We ran RPBE on r²SCAN+rVV10 geometries on isolated Co atom on suspended pristine single-layer h-BN (remark: not checked against measurements; assumes that the spin changes freely) and found that its barrier to pass through the sheet from where it lands is 4.53 eV. When the reaction O-H* + O-TiCl3* → (O)2TiCl2* + HCl (later ligand exchange; following O-H* + TiCl4 → O-TiCl3* + HCl; the grafted Ti is bonded to one O and two OH of the surface) on hydroxylated α-Al2O3 substrate, (0001) face, bridging OH site density 15.3 nm⁻² (1.37 nm² simulation cell) is calculated with RPBE//r²SCAN+rVV10 (remark: not checked against measurements), the reaction energy (to the separated products) is 0.60 eV, the reaction energy (to the adsorbed products, before desorption) is 0.46 eV and the desorption energy of the gaseous product is 0.14 eV. We ran DFT (r2SCAN) on an O atom (bonded to 2 Ga and 2 Zn; 3.19 Å from the defect) at an O vacancy (charge 0; the missing O was bonded to 1 In, 1 Ga and 2 Zn; nearest metals Ga at 1.6 Å, Zn at 1.7 Å, In at 2.4 Å, Zn at 2.6 Å and Zn at 3.3 Å) in amorphous In-Ga-Zn oxide (In:Ga:Zn = 1:1:4) (remark: such values missed their lab check; a learned potential made the glass) and found that its quadrupole coupling C_Q of ¹⁷O is -2.06 MHz and its field-gradient asymmetry η is 0.78. We ran HSE06 on r²SCAN geometries on an In atom (bonded to 6 O; 3.23 Å from the defect) at interstitial H (charge -1; as H on metal; nearest metals In at 1.9 Å, In at 2.0 Å, In at 2.7 Å, Zn at 2.9 Å and In at 3.2 Å) in amorphous In-Ga-Zn oxide (In:Ga:Zn = 3:1:1) (remark: such values missed their lab check, which had only other elements; a learned potential made the glass; usually not the lowest form at this charge; includes a lasting rearrangement of the glass) and found that its quadrupole coupling C_Q of ¹¹⁵In is 345 MHz. We ran r²SCAN+rVV10 on (cyclopentadienyl)tris(dimethylamido)hafnium adsorbed on a full inhibitor layer of benzenethiol (bound by PhSH → C6H5* + S* + ½ H2; 2.0 per nm²), less one molecule per cell, on clean W(110) (1.48 nm² periodic slab model) (remark: not checked against measurements) and found that its molecular adsorption energy (negative if bound) is -1.78 eV. We ran ωB97X-D3(BJ) on the reactant complex of the gas-phase reaction Si(CH3)3(N(CH3)2) + Si(NH2)(OSiH3)3 → Si(CH3)3(NH2) + Si(OSiH3)3(N(CH3)2) (singlet; second reactant: a molecular model of an amino group on oxide; surface modeled: silicon oxynitride) and found that its entropy at 298 K and 1 bar relative to the separated reactants is -185.7 J/(mol K) and its total Hirshfeld charge on the first reactant's atoms is 0.09 e. When the reaction Ga* + 3 F* + 2 Hacnac(g) → Ga vacancy + GaF(acnac)2(g) + 2 HF(g) (acnac = 4-iminopent-2-en-2-olate) at a top Ga atom (originally bonded to 3 F and 2 O) on fluorinated β-Ga2O3(010), with 11.6 F per nm² (1.37 nm² cell) is calculated with RPBE//r²SCAN+rVV10 (remark: r2SCAN+rVV10 missed its lab check on which materials etch; the surface is metastable, as it has a lower form), the overall reaction energy per atom removed is 1.70 eV. We ran PBEsol ΔSCF on r²SCAN+rVV10 geometries on a surface Co atom (bonded to 9 Co, and to Cl and Hf of the adsorbate; 0.1 Å above the adsorbate-free surface's top heavy atom; one of 2 alike) beside intact adsorbed HfCl4 on clean Co(0001) (surface coverage 1.19 nm⁻²) (remark: its lab check passed, but had no case like this; its calibration, in a metal, may not carry over; about the mean of a spin-split line) and found that its core-level Co 2p3/2 binding energy (from the Fermi level, calibrated to one measured line) is 778.17 eV. When a Ga atom (bonded to 4 O at 1.82 to 1.90 Å) (the lower in coupling of 2 such) in a-InGaZnO4 model prepared by cooling at 270 K/ps (defect-free, melt-quenched sample 6) is calculated with HSE06 on r²SCAN geometries (remark: such values missed their lab check; a learned potential made the glass), the quadrupole coupling C_Q of ⁷¹Ga is -20.2 MHz. We ran ωB97M-V/SMD//B3LYP-D4 with 12 explicit outer waters plus a DLPNO-CCSD(T) correction found without them on the aqueous equilibrium [Zr(OH)4(H2O)2] + CH2O2 ⇌ [Zr(CHO2)(OH)3(H2O)2] + H2O (ligand, in any protonation state: formate) (remark: not checked against measurements, and ωB97M-V/SMD's mean absolute error on binding constants is 1.8 log units) and found that its log10 of the equilibrium constant at 25 °C is 4.7. When the reaction C6H6N* + H* → aniline at a full inhibitor layer of aniline (bound by aniline + OH* → C6H6N* + H2O; 4.2 per nm²) on amorphous HfO2 with 6.7 OH/nm² (1.19 nm² periodic slab model) is calculated with HSE06-D3(BJ)//r²SCAN+rVV10 (remark: r2SCAN+rVV10 missed its lab check on layers' densities and losses; one patch of a glass that a learned potential made), the reaction energy (to the adsorbed products) is -0.35 eV. We ran rev-vdW-DF2 on adsorbed CCHCHCHCCH2CH2CHO on Rh(111) (remark: this method missed its lab check; some starts fell apart, so it may be short-lived) and found that its formation energy (against CH4(g), H2O(g) and H2(g)) is 7.03 eV. We ran B2GP-PLYP-D3(BJ)//ωB97X-D3(BJ) on F⁺ fragment ion production via e⁻ + WF2(OH) → WF(OH) + F⁺ + 2e⁻ in the gas phase (remark: not checked against measurements; a ground state's spin is unsure) and found that its thermochemical threshold energy at 0 K is 22.64 eV. When the gas-phase reaction Cu(hfac)2(NCMe) → Cu(hfac)2 + MeCN (NCMe: acetonitrile, hfac: hexafluoroacetylacetonato) is calculated with PBE0-D3(BJ) (remark: this method missed its lab check), the bond dissociation enthalpy at 298 K is 41.3 kJ/mol and the reaction entropy at 298 K and 1 bar is 132 J/(mol K). When CH3NH2(ads) → CH3(ads) + NH2(ads) on mixed-terminated (Al/Ni) NiAl(110) is calculated with r²SCAN+rVV10//rev-vdW-DF2 (remark: not checked against measurements), the reaction energy (each species adsorbed separately) is 0.24 eV. When the PtF6–purge–SiH3Cl–purge sequence for thermal ALD of PtSi on the Si-terminated PtSi(011) substrate (lattice constants b < a < c) (doses: 10 Pa for 2 s then 100 Pa for 10 s, with 5 s purges) is calculated with a mean-field microkinetic model on r²SCAN+rVV10//rev-vdW-DF2 (worse than guessing on published processes) (remark: this model missed its lab check; some by-products' volatility is assumed; saturation is unsure, as dense layers rebuild the surface; no growth of PtSi; that may be false, as this functional puts deposition too far uphill; not yet steady), the net Pt growth per cycle (100 °C) is 0.0072 atoms/nm² and the net Si growth per cycle (100 °C) is 0.00 atoms/nm². When the reaction Br(g) → Br(surface) on silver (100) surface, bare before adsorption, with 18.1 × 10¹⁴ Br atoms/cm² adsorbed (in-plane supercell area: 1.33 nm2) is calculated with rev-vdW-DF2//r²SCAN+rVV10 (remark: r2SCAN+rVV10 missed its lab check; a rebuilt layer, which a real surface needn't reach), the mean reaction energy (from zero up to this coverage) is -2.40 eV. We ran RPBE//rev-vdW-DF2 on Ru/RuAl(100) adlayer system with atomic Ru on the Al termination (periodic surface cell of 1.07 square nanometres) (remark: not checked against measurements; lies above a mixture of thinner and denser layers in rev-vdW-DF2) and found that its mean formation energy per adsorbate (3.7 per nm², against Ru(s)) is 0.97 eV, its mean formation energy per adsorbate (5.6 per nm², against Ru(s)) is 0.90 eV, its mean formation energy per adsorbate (7.4 per nm², against Ru(s)) is 0.82 eV, its mean formation energy per adsorbate (9.3 per nm², against Ru(s)) is 0.74 eV, its mean formation energy per adsorbate (14.9 per nm², against Ru(s)) is 0.55 eV and its mean formation energy per adsorbate (18.6 per nm², against Ru(s)) is 0.47 eV. We ran r²SCAN+rVV10 on acetylacetone (enol) adsorbed on bare α-MoO3(010) (intact molecule, surface coverage 0.77 nm^-2) and found that its deformation energy of the surface is 0.06 eV, its deformation energy of the adsorbate is 0.02 eV, its interaction energy of the deformed adsorbate and surface is -0.55 eV and its nonlocal dispersion term of the adsorption energy is -0.31 eV. We ran r²SCAN+rVV10 on ZrO2, tetragonal, S.G. P42/nmc, cation sites 6.25% Si and 6.25% Sn (zero external stress, random alloy modelled by one Zr28Si2Sn2O64 SQS) (remark: the tetragonal cell is distorted, and is tetragonal only on average) and found that its mean Bader charge of Si is 3.31 e, its mean Bader charge of Zr is 2.70 e, its mean Bader charge of Sn is 2.61 e and its mean Bader charge of O is -1.36 e. When the dipolar dissociation (DD) channel e⁻ + Ta(SiH3)F4 → F⁻ + [Ta(SiH3)F3]⁺ + e⁻ (gas phase) is calculated with B2GP-PLYP-D3(BJ)//ωB97X-D3(BJ) (remark: not checked against measurements), the thermochemical threshold energy at 0 K is 9.85 eV. When a lone Co atom adsorbed on F-covered Si(100)-2×1 (two F per dimer, one on each Si atom) (with any surface reaction taken into account) is calculated with HSE06+D3(BJ)//r²SCAN+rVV10 (remark: the same calculation in r2SCAN+rVV10 missed its lab check; an atom lies within the surface; it reacts with the surface, and a lower structure may well be missing), the binding energy against the free atom (positive if bound) is 2.30 eV. We ran ωB97X-D3(BJ) on gaseous InMe⁺ (doublet, cation of: methylindium) and found that its Hirshfeld charge on the In atom is 0.84 e, its Hirshfeld charge on the methyl ligand is 0.16 e, its Hirshfeld spin population on the In atom is 0.41 and its Hirshfeld spin population on the methyl ligand is 0.58. When K single atom + 2 V_S2 (adjacent columns) in free-standing 1H-WS2 monolayer (at its adsorption site) is calculated with r²SCAN+rVV10, the Bader charge of K is 0.89 e, the Hirshfeld moment of K is 0.00 μB, the net spin moment is 1 μB and the shortest K-W distance is 3.67 Å. We ran r²SCAN-D4//ωB97X-D3(BJ) on the AsOI⁻ + O dissociation channel of electron attachment to an isolated AsO2I molecule (remark: not checked against measurements) and found that its thermochemical threshold energy at 0 K is 1.10 eV. When atomic F adsorbed on α-cristobalite SiO2(101) with 4.9 Cl per nm² (coverage 0.61 per nm²) is calculated with HSE06-D3//r²SCAN+rVV10 (remark: not checked against measurements; at best metastable, as a reacted form is lower in r2SCAN+rVV10), the adsorption energy (negative if bound) is -0.38 eV and the adsorption energy (against half a free F2 molecule) is 0.39 eV. We ran ωB97M-V//ωB97X-D3(BJ) on the gas-phase ion-pair formation e⁻ + PCl2(OSiMe3) → PCl(OSiMe3)⁺ + Cl⁻ + e⁻ (remark: not checked against measurements) and found that its thermochemical threshold energy at 0 K is 6.99 eV. We ran PBE0-D3(BJ) on the gas-phase reaction GeF4(NMe3) → GeF4 + NMe3 and found that its Ge-N distance to the leaving ligand in the reactant is 2.131 Å, its total Wiberg-Mayer bond order to the leaving ligand is 0.41, its relaxed force constant of the bond that breaks is 94 N/m, its Bader charge on the leaving ligand in the reactant is 0.21 e and its electronic dissociation energy to unrelaxed fragments is 192 kJ/mol. When a Ga dangling bond (backed by three N) with Si in place of the Ga near the interface of SiO2 on the polar faces of Al0.25Ga0.75N (Al0.25Ga0.75N side of interface 1 with SiO2 (Al0.25Ga0.75N(0001), metal polarity), distance 0.6 Å) is calculated with DFT (r2SCAN) (remark: one site in one model; one charge is only metastable; the defect moves or rebonds away from this site; the same calculation in HSE06 missed its lab check), the transition level above valence band of Al0.25Ga0.75N (0/-1) is 3.38 eV, the transition level above valence band of Al0.25Ga0.75N (0/-2) is 3.44 eV and the transition level above valence band of Al0.25Ga0.75N (-1/-2) is 3.49 eV. When the reaction MoCl5 → MoCl4* + Cl* at a full inhibitor layer of butanal (bound by butanal → C4H7O* + ½ H2; 5.9 per nm²) on clean Mo(110) (1.54 nm² periodic slab model) is calculated with r²SCAN+rVV10 (remark: not checked against measurements; other bonds change too; the inhibitors move aside, over an unknown barrier), the reaction energy (from the separated reactants to the adsorbed products) is -1.64 eV. We ran harmonic transition-state theory on optB88-vdW//rev-vdW-DF2 on cyclo[C(CHCH3)CHCHCHCH]* -> cyclo[C(CHCH3)CCHCHCH]* + H* on Si-terminated NiSi2(111) (remark: the same calculation in rev-vdW-DF2 missed its lab check on barriers) and found that its log10 of the forward rate constant in s⁻¹ (200 °C) is -3.7, its log10 of the forward rate constant in s⁻¹ (300 °C) is -0.8, its log10 of the forward rate constant in s⁻¹ (400 °C) is 1.3, its log10 of the backward rate constant in s⁻¹ (300 °C, per site at unit coverages) is 3.5 and its log10 of the reaction probability per collision from the gas (300 °C) is -0.7. We ran RPBE on O at the coincidence interface of Cu(111) with Al-terminated α-Al2O3(0001) (one solute atom per 0.72 nm², matched at 13:4 surface cells, rotated by 13.9°, Al2O3 strained by -4.2% and -4.2%) (remark: not checked against measurements; an idealized interface, with no sites tried inside the Al2O3; the cell's two interfaces act on each other across the thin layer) and found that its segregation energy from an interstitial site in bulk Cu (negative if bound) (most stable site) is -2.77 eV.